| formula | system | method | remark | frequency below which phonons contribute 50% of κ_L [THz] | MFP below which phonons contribute 50% of the lattice thermal conductivity [nm] |
|---|---|---|---|---|---|
| 4H-silicon carbide | H_i, 4H phase at 300 K, 1 × 10^20 cm^-3 of defects with charge -1, in the relaxation time approximation, ignoring scattering by free carriers | PBEsol (partly with r²SCAN force constants) + T-matrix and Boltzmann transport | the same calculation in r2SCAN missed its lab check on dopants that give free carriers; the defect's scattering is probably a little low | 3.8 | 980 |